## Tl2In2Ga2Te9 (P-4), temperature: 600, bands: hse06, carriers: electrons, doping: 19
perturbation theory (r²SCAN) results
electronic contribution to the dielectric constant as entered in AMSET: 12.6

## VCoSi (F-43m), temperature: 300, bands: hse06, carriers: holes, doping: 19
perturbation theory (r²SCAN) results
electronic contribution to the dielectric constant as entered in AMSET: 24.4

## TlCuHfS3 (Cmcm), temperature: 900, bands: hse06, carriers: electrons, doping: 19
perturbation theory (r²SCAN) results
electronic contribution to the dielectric constant as entered in AMSET: 8.7

## Zn2Sn2AsP3 (C2)
perturbation theory (r²SCAN) results
electronic contribution to the dielectric constant as entered in AMSET: 11.2

## In4S3 (Pnnm), temperature: 600, bands: hse06, carriers: electrons, doping: 19
perturbation theory (r²SCAN) results
electronic contribution to the dielectric constant as entered in AMSET: 9.9

## Pd3SnO8 (Pmn21)
perturbation theory (r²SCAN) results
electronic contribution to the dielectric constant as entered in AMSET: 13.9

## MgAs2Te4 (R-3m), temperature: 300, bands: hse06, carriers: electrons, doping: 19
perturbation theory (r²SCAN) results
electronic contribution to the dielectric constant as entered in AMSET: 23.6

## GaTe (P-3m1), temperature: 600, bands: hse06, carriers: holes, doping: 19
perturbation theory (r²SCAN) results
electronic contribution to the dielectric constant as entered in AMSET: 8.8

## YScTe2Se2 (P-1), temperature: 600, bands: hse06, carriers: electrons, doping: 19
perturbation theory (r²SCAN) results
electronic contribution to the dielectric constant as entered in AMSET: 21.6

## HgCd2ZnSb4 (Pc)
perturbation theory (r²SCAN) results
electronic contribution to the dielectric constant as entered in AMSET: 24.5

## Sn2TeSe (P21), temperature: 600, bands: hse06, carriers: electrons, doping: 19
perturbation theory (r²SCAN) results
electronic contribution to the dielectric constant as entered in AMSET: 17.9

## LiHfZrIr2CuSn2 (R3m), temperature: 600, bands: hse06, carriers: holes, doping: 19
perturbation theory (r²SCAN) results
electronic contribution to the dielectric constant as entered in AMSET: 20.0

## Ag2CdSiTe4 (I-4), temperature: 600, bands: hse06, carriers: holes, doping: 19
perturbation theory (r²SCAN) results
electronic contribution to the dielectric constant as entered in AMSET: 9.0

## KNaSn2Sb2 (P3m1), temperature: 300, bands: hse06, carriers: electrons, doping: 19
perturbation theory (r²SCAN) results
electronic contribution to the dielectric constant as entered in AMSET: 10.8

## Sb2Se3 (C2/m), temperature: 600, bands: hse06, carriers: electrons, doping: 19
perturbation theory (r²SCAN) results
electronic contribution to the dielectric constant as entered in AMSET: 17.7

## GeSi2 (R-3), temperature: 600, bands: hse06, carriers: electrons, doping: 21
perturbation theory (r²SCAN) results
electronic contribution to the dielectric constant as entered in AMSET: 17.9